Calculated properties

CsRbCl8 (space group Pc) by DFT (PBE) -> mean radius of the first coordination shell around the chlorine site 2.320 Å